Computed values

Calculations on a Zn atom (bonded to 4 O; 2.99 Å from the defect) at an O vacancy holding one H (charge +1; as H on metal; the missing O was bonded to 2 Ga and 1 Zn; nearest metals Ga at 1.7 Å, Zn at 2.0 Å, Ga at 2.9 Å, Zn at 3.1 Å and Ga at 3.4 Å) in amorphous ternary oxide containing gallium and zinc in a mole ratio of 1 to 5 with r2SCAN (remark: not checked against measurements; a learned potential made the glass; without the cell's charged background, about 0.2 eV higher per unit of positive charge; with the core hole its sign may differ) yield a Zn 1s XPS binding energy shift (initial-state approximation) referenced to the mean of all Zn sites in the defect-free film of 0.56 eV and a defect-induced initial-state shift in the Zn 1s binding energy of the same atom of 0.13 eV. With r2SCAN, we obtain for a Zn atom (bonded to 4 O; 2.59 Å from the defect) at interstitial H (charge -1; as H on metal; nearest metals Ga at 1.8 Å, In at 2.1 Å, Ga at 2.5 Å, Zn at 2.6 Å and Ga at 2.6 Å) in amorphous multicomponent oxide with In, Ga and Zn cations in a mole ratio of 1:3:2 (remark: not checked against measurements; a learned potential made the glass; usually not the lowest form at this charge; without the cell's charged background, about 0.2 eV higher per unit of positive charge; with the core hole its sign may differ) a Zn 1s XPS binding energy shift (initial-state approximation) referenced to the mean of all Zn sites in the defect-free film of -0.50 eV and a defect-induced initial-state shift in the Zn 1s binding energy of the same atom of -0.11 eV. With r2SCAN, we obtain for a Zn atom (bonded to 4 O; 2.54 Å from the defect) at interstitial H (charge +1; as a hydroxyl; nearest metals Zn at 2.3 Å, Zn at 2.5 Å, In at 2.6 Å, In at 2.9 Å and Zn at 2.9 Å) in amorphous In-Zn oxide (In:Zn = 1:3) (remark: not checked against measurements; a learned potential made the glass; includes a lasting rearrangement of the glass; without the cell's charged background, about 0.2 eV higher per unit of positive charge; with the core hole its sign may differ) a Zn 1s XPS binding energy shift (initial-state approximation) referenced to the mean of all Zn sites in the defect-free film of -0.18 eV and a defect-induced initial-state shift in the Zn 1s binding energy of the same atom of 0.13 eV. With r2SCAN, we obtain for a Zn atom (bonded to 4 O; 2.87 Å from the defect) at an O vacancy holding two H (charge 0; as two H on metals; the missing O was bonded to 3 In and 1 Zn; nearest metals In at 2.0 Å, In at 2.1 Å, Zn at 2.5 Å, In at 2.6 Å and Zn at 3.2 Å) in amorphous multicomponent oxide with In, Ga and Zn cations in a mole ratio of 2:1:3 (remark: not checked against measurements; a learned potential made the glass; with the core hole its sign may differ) a Zn 1s XPS binding energy shift (initial-state approximation) referenced to the mean of all Zn sites in the defect-free film of 0.22 eV and a defect-induced initial-state shift in the Zn 1s binding energy of the same atom of -0.01 eV. With r2SCAN, we obtain for a Zn atom (bonded to 4 O; 3.28 Å from the defect) at interstitial H (charge -1; as a hydroxyl; nearest metals Zn at 2.2 Å, Zn at 2.4 Å, Zn at 2.5 Å, In at 2.7 Å and In at 2.7 Å) in amorphous ternary oxide containing indium and zinc in a mole ratio of 1 to 2 (remark: not checked against measurements; a learned potential made the glass; metals trap two of the electrons, and in HSE06 such forms are almost never as stable as charge +1; includes a lasting rearrangement of the glass; without the cell's charged background, about 0.2 eV higher per unit of positive charge; with the core hole its sign may differ) a Zn 1s XPS binding energy shift (initial-state approximation) referenced to the mean of all Zn sites in the defect-free film of -0.06 eV and a defect-induced initial-state shift in the Zn 1s binding energy of the same atom of -0.10 eV. Calculations on a Zn atom (bonded to 4 O; 3.51 Å from the defect) at an O vacancy (charge 0; the missing O was bonded to 1 In and 3 Zn; nearest metals Zn at 1.5 Å, Zn at 2.0 Å, Zn at 2.4 Å, In at 2.5 Å and Zn at 3.1 Å) in amorphous ternary oxide containing indium and zinc in a mole ratio of 1 to 5 with r2SCAN (remark: not checked against measurements; a learned potential made the glass; with the core hole its sign may differ) yield a Zn 1s XPS binding energy shift (initial-state approximation) referenced to the mean of all Zn sites in the defect-free film of -0.12 eV and a defect-induced initial-state shift in the Zn 1s binding energy of the same atom of 0.05 eV. With r2SCAN, we obtain for a Zn atom (bonded to 3 O; to 4 O without the defect; 1.86 Å from the defect) at an O vacancy (charge 0; the missing O was bonded to 1 Ga and 3 Zn; nearest metals Zn at 1.7 Å, Zn at 1.8 Å, Zn at 1.9 Å, Ga at 3.0 Å and Zn at 3.2 Å) in amorphous ternary oxide containing gallium and zinc in a mole ratio of 1 to 2 (remark: not checked against measurements; a learned potential made the glass; includes a lasting rearrangement of the glass; with the core hole its sign may differ) a Zn 1s XPS binding energy shift (initial-state approximation) referenced to the mean of all Zn sites in the defect-free film of 0.17 eV and a defect-induced initial-state shift in the Zn 1s binding energy of the same atom of 0.53 eV. With r2SCAN, we obtain for a Zn atom (bonded to 4 O; 2.36 Å from the defect) at an O vacancy with one H 4.4 Å away (charge +1; as H on metal; the missing O was bonded to 2 Ga and 1 Zn; the metals nearest to the vacant site are Ga at 1.8 Å, Ga at 2.0 Å, Zn at 2.7 Å, Zn at 2.9 Å and Zn at 3.2 Å) in amorphous InGaZnO4 (cooled at 3 K/ps) (remark: not checked against measurements; a learned potential made the glass; without the cell's charged background, about 0.2 eV higher per unit of positive charge; with the core hole its sign may differ) a Zn 1s XPS binding energy shift (initial-state approximation) referenced to the mean of all Zn sites in the defect-free film of 0.04 eV and a defect-induced initial-state shift in the Zn 1s binding energy of the same atom of -0.27 eV. Calculations on a Zn atom (bonded to 6 O; 3.85 Å from the defect) at an O vacancy (charge +2; the missing O was bonded to 2 Ga and 2 Zn; nearest metals Ga at 1.9 Å, Zn at 2.2 Å, Zn at 2.3 Å, Ga at 3.3 Å and Zn at 3.6 Å) in amorphous ternary oxide containing gallium and zinc in a mole ratio of 1 to 1 with r2SCAN (remark: not checked against measurements; a learned potential made the glass; includes a lasting rearrangement of the glass; without the cell's charged background, about 0.2 eV higher per unit of positive charge; with the core hole its sign may differ) yield a Zn 1s XPS binding energy shift (initial-state approximation) referenced to the mean of all Zn sites in the defect-free film of -0.43 eV and a defect-induced initial-state shift in the Zn 1s binding energy of the same atom of 0.20 eV. Calculations on a Zn atom (bonded to 4 O; 2.78 Å from the defect) at interstitial H (charge -1; as H on metal; nearest metals In at 1.8 Å, In at 1.9 Å, Zn at 2.8 Å, Ga at 2.9 Å and Zn at 3.2 Å) in amorphous multicomponent oxide with In, Ga and Zn cations in a mole ratio of 5:1:3 with r2SCAN (remark: not checked against measurements; a learned potential made the glass; usually not the lowest form at this charge; without the cell's charged background, about 0.2 eV higher per unit of positive charge; with the core hole its sign may differ) yield a Zn 1s XPS binding energy shift (initial-state approximation) referenced to the mean of all Zn sites in the defect-free film of 0.06 eV and a defect-induced initial-state shift in the Zn 1s binding energy of the same atom of 0.13 eV. Calculations on a Zn atom (bonded to 4 O; to 5 O without the defect; 3.56 Å from the defect) at two interstitial H from a split H2 (charge 0; as one H on metal and a hydroxyl; the metals nearest to either H are In at 1.8 Å, In at 2.6 Å, In at 2.6 Å, In at 2.6 Å and In at 2.7 Å) in amorphous multicomponent oxide with In, Ga and Zn cations in a mole ratio of 4:1:1 with r2SCAN (remark: not checked against measurements; a learned potential made the glass; with the core hole its sign may differ) yield a Zn 1s XPS binding energy shift (initial-state approximation) referenced to the mean of all Zn sites in the defect-free film of 0.55 eV and a defect-induced initial-state shift in the Zn 1s binding energy of the same atom of 0.04 eV. With r2SCAN, we obtain for a Zn atom (bonded to 4 O; 3.33 Å from the defect) at an O vacancy (charge 0; the missing O was bonded to 1 In and 3 Zn; nearest metals In at 1.5 Å, Zn at 1.9 Å, Zn at 2.2 Å, Zn at 2.9 Å and Zn at 3.3 Å) in amorphous In-Zn oxide (In:Zn = 1:1) (remark: not checked against measurements; a learned potential made the glass; with the core hole its sign may differ) a Zn 1s XPS binding energy shift (initial-state approximation) referenced to the mean of all Zn sites in the defect-free film of 0.06 eV and a defect-induced initial-state shift in the Zn 1s binding energy of the same atom of 0.06 eV. With r2SCAN, we obtain for a Zn atom (bonded to 4 O; 2.39 Å from the defect) at an O vacancy holding one H (charge -1; as H on metal; the missing O was bonded to 2 Ga and 2 Zn; nearest metals Ga at 1.6 Å, Ga at 2.1 Å, Zn at 2.4 Å, Zn at 3.3 Å and Zn at 3.4 Å) in amorphous ternary oxide containing gallium and zinc in a mole ratio of 2 to 1 (remark: not checked against measurements; a learned potential made the glass; metals trap two of the electrons; includes a lasting rearrangement of the glass; without the cell's charged background, about 0.2 eV higher per unit of positive charge; with the core hole its sign may differ) a Zn 1s XPS binding energy shift (initial-state approximation) referenced to the mean of all Zn sites in the defect-free film of 0.53 eV and a defect-induced initial-state shift in the Zn 1s binding energy of the same atom of 0.25 eV. Calculations on a Zn atom (bonded to 5 O; 3.97 Å from the defect) at interstitial H (charge +1; as a hydroxyl; nearest metals Zn at 2.3 Å, Zn at 2.3 Å, In at 2.5 Å, In at 2.6 Å and In at 2.7 Å) in amorphous In-Zn oxide (In:Zn = 5:1) with r2SCAN (remark: not checked against measurements; a learned potential made the glass; without the cell's charged background, about 0.2 eV higher per unit of positive charge; with the core hole its sign may differ) yield a Zn 1s XPS binding energy shift (initial-state approximation) referenced to the mean of all Zn sites in the defect-free film of -0.15 eV and a defect-induced initial-state shift in the Zn 1s binding energy of the same atom of 0.08 eV. Calculations on a Zn atom (bonded to 4 O; 3.49 Å from the defect) at interstitial H (charge -1; as a hydroxyl; nearest metals Zn at 2.5 Å, Zn at 2.7 Å, In at 2.7 Å, In at 3.0 Å and In at 3.0 Å) in amorphous In-Zn oxide (In:Zn = 2:1) with r2SCAN (remark: not checked against measurements; a learned potential made the glass; the structure isn't a minimum in HSE06; it may ionize in a larger cell; metals trap two of the electrons, and in HSE06 such forms are almost never as stable as charge +1; includes a lasting rearrangement of the glass; without the cell's charged background, about 0.2 eV higher per unit of positive charge; with the core hole its sign may differ) yield a Zn 1s XPS binding energy shift (initial-state approximation) referenced to the mean of all Zn sites in the defect-free film of 0.38 eV and a defect-induced initial-state shift in the Zn 1s binding energy of the same atom of 0.41 eV. Calculations on a Zn atom (bonded to 5 O; 3.34 Å from the defect) at an O vacancy holding two H (charge 0; as two H on metals; the missing O was bonded to 2 Ga and 1 Zn; nearest metals Ga at 1.7 Å, Zn at 2.6 Å, Ga at 2.6 Å, Ga at 3.1 Å and Ga at 3.1 Å) in amorphous multicomponent oxide with In, Ga and Zn cations in a mole ratio of 1:2:1 with r2SCAN (remark: not checked against measurements; a learned potential made the glass; includes a lasting rearrangement of the glass; with the core hole its sign may differ) yield a Zn 1s XPS binding energy shift (initial-state approximation) referenced to the mean of all Zn sites in the defect-free film of -0.56 eV and a defect-induced initial-state shift in the Zn 1s binding energy of the same atom of -0.44 eV.